Compound; Symmetry; System; Theory; Remark; Result
the reaction SiN* → N* + Si* on Si-terminated C54-TiSi2(111); -; -; harmonic transition-state theory on optB88-vdW//rev-vdW-DF2; the same calculation in rev-vdW-DF2 missed its lab check on barriers; "log10 of the forward rate constant in s⁻¹ at 200 °C 6.9; log10 of the forward rate constant in s⁻¹ at 300 °C 7.9; log10 of the forward rate constant in s⁻¹ at 400 °C 8.7"
cubic C; No. 227; substitutional Te, in the q = +2 charge state; DFT (r2SCAN); -; direction-independent on-site spring constant k of tellurium 60.1 eV/Å²
Ti interstitial impurity inside a free-standing octahedral (1T) HfS2 monolayer; -; -; hybrid DFT (HSE06); "the same atoms are lower as another defect; such sites, shapes and spins missed their lab check"; "N_↑ − N_↓ (q = 0) 0.0 μ_B; Ti–S bond length to the nearest neighbor (q = 0) 2.35 Å; Bader partial charge on the Ti atom, cell charge 0 1.33 e"
bare TiN(100) slab; -; "MoO2Cl2 adsorbed on a full inhibitor layer of ethanol (bound by EtOH → C2H5O* + ½ H2; 6.7 per nm²), 1.78 nm² supercell"; rev-vdW-DF2//r2SCAN+rVV10; "not checked against measurements; its electronic state is in doubt; the adsorbed precursor is ionized, so this holds only at about one per cell"; molecular adsorption energy, E(surface + molecule) − E(surface) − E(molecule) -0.56 eV
C6H6 on the (10-15) surface of ruthenium; -; -; r2SCAN+rVV10//rev-vdW-DF2; the same calculation in rev-vdW-DF2 missed its lab check; "adsorption energy E_ads (negative = bound) -2.88 eV; formation energy (reference species: CH4(g), H2(g)) 4.39 eV"
fcc Al(111)/Ta-terminated NaCl-type TaN(111) (7 atomic layers)/fcc Al(111) stack; -; bottom-to-top order, 16:13:16 commensurate interface supercell (surface cells per layer), max. strain 0.5%, layer-to-layer twist of close-packed rows 14°, then 14°, top and bottom electrodes aligned; DFT (PBEsol); "the same calculation in r2SCAN missed its lab check; an idealized interface; a lower structure may exist"; work of adhesion per unit area of the upper Al to the TaN 3.73 J/m2
w-Al0.75Sc0.25N:Gd with Gd at 16.7% of cation sites; -; zero pressure, one Al28Sc12Gd8N48 SQS; r2SCAN+rVV10; this method missed its lab check; "ordinary component of the high-frequency dielectric tensor, E ⊥ c 5.37; optical dielectric constant along the c-axis 5.53"
gas-phase dissociative ionization e⁻ + SnMeF → SnMe⁺ + F + 2 e⁻; -; -; r2SCAN-D4//ωB97X-D3(BJ); not checked against measurements; thermodynamic threshold energy at 0 K 11.98 eV
cubic Mo; No. 229; cleavage fracture on (310) planes, cleaved between atomic layers spaced 1.00 Å apart; DFT (r2SCAN); r2SCAN probably overstates the clean faces' magnetism; "energy per unit area to pull the two half-crystals rigidly apart by 0.15 Å 0.170 J/m2; energy per unit area to pull the two half-crystals rigidly apart by 0.3 Å 0.588 J/m2; energy per unit area to pull the two half-crystals rigidly apart by 0.45 Å 1.141 J/m2; energy per unit area to pull the two half-crystals rigidly apart by 0.6 Å 1.749 J/m2; energy per unit area to pull the two half-crystals rigidly apart by 0.8 Å 2.567 J/m2; energy per unit area to pull the two half-crystals rigidly apart by 1.05 Å 3.508 J/m2"
the reactant complex of the gas-phase protolysis Al(N(CH3)2)3 + CH3OH → Al(N(CH3)2)2(CH3O) + HN(CH3)2; -; singlet; r2SCAN-D4//ωB97X-D3(BJ); not checked against measurements; H_rel (298 K, separated reactants as zero) -69.4 kJ/mol
dissociative electron attachment to gas-phase IrF2(OH) forming OH⁻ and IrF2; -; -; PBE0-D3(BJ)//ωB97X-D3(BJ); not checked against measurements; thermodynamic threshold energy at 0 K 1.01 eV
otherwise H-saturated Si(110); -; reaction GeCl4(g) → GeCl3* + Cl* (dissociative adsorption) at two bonded surface atoms (bare Si and bare Si), 1.25 nm² surface cell; transition-state theory on r2SCAN+rVV10; this method missed its lab check on barriers; "log10 of the number of barrier crossings per second per free site from the gas at 1 Torr, 400 °C 3.0; log10 of the number of barrier crossings per second per free site from the gas at 1 Torr, 600 °C 2.8; log10 of the number of barrier crossings per second per free site from the gas at 1 Torr, 800 °C 2.6; log10 of the number of barrier crossings per second per free site from the gas at 1 Torr, 1000 °C 2.6; log10 of the surface reaction rate constant in s⁻¹, starting from the adsorbed state, at 400 °C 11.5; log10 of the surface reaction rate constant in s⁻¹, starting from the adsorbed state, at 600 °C 11.7"